Calculated properties

Within r2SCAN, ScAsS (space group P4/nmm) is found to have a minimum swap energy ΔE_swap over pairs of unlike atoms of 3.81 eV.
B20 CrSi was studied in r2SCAN, where its minimum swap energy ΔE_swap over pairs of unlike atoms equals 1.49 eV.
Within r2SCAN, KCu2VS4 (space group Ama2) (remark: another defect is cheaper) is found to have a minimum swap energy ΔE_swap over pairs of unlike atoms of 1.94 eV.
Within r2SCAN, D019 Fe3Ge (space group P63/mmc) is found to have a minimum swap energy ΔE_swap over pairs of unlike atoms of 1.61 eV.
Within r2SCAN, D019 Co₃Pt is found to have a minimum swap energy ΔE_swap over pairs of unlike atoms of 0.81 eV.
Within r2SCAN, SrInP (space group P4/nmm) is found to have a minimum swap energy ΔE_swap over pairs of unlike atoms of 1.43 eV.
InSbSe (space group C2/m) (elements: metals) was studied in r2SCAN+rVV10, where its minimum swap energy ΔE_swap over pairs of unlike atoms equals 1.49 eV.
Cu₂HgSnTeSe₃ (space group Cm) was studied in r2SCAN, where its minimum swap energy ΔE_swap over pairs of unlike atoms equals 0.15 eV.
wurtzstannite Cu₂ZnGeS₄ was studied in r2SCAN, where its minimum swap energy ΔE_swap over pairs of unlike atoms equals 0.19 eV.
MnAl2Si (space group P63/mmc) was studied in r2SCAN, where its minimum swap energy ΔE_swap over pairs of unlike atoms equals 0.70 eV.
KZnAs (space group P4/nmm) (elements: metals) was studied in r2SCAN+rVV10, where its minimum swap energy ΔE_swap over pairs of unlike atoms equals 3.41 eV.
olivine-type Er₂ZnS₄ was studied in r2SCAN, where its minimum swap energy ΔE_swap over pairs of unlike atoms equals 1.99 eV.
MgGa₂SiN₄ (space group I-42m) was studied in r2SCAN, where its minimum swap energy ΔE_swap over pairs of unlike atoms equals 0.53 eV.
KCuHfS3 (space group Cmcm) was studied in r2SCAN, where its minimum swap energy ΔE_swap over pairs of unlike atoms equals 2.22 eV.
FeGaAl (space group P4/nmm) (elements: metals) was studied in r2SCAN, where its minimum swap energy ΔE_swap over pairs of unlike atoms equals -0.06 eV.
Tm₂Pt (space group Pnma) was studied in r2SCAN, where its minimum swap energy ΔE_swap over pairs of unlike atoms equals 3.19 eV.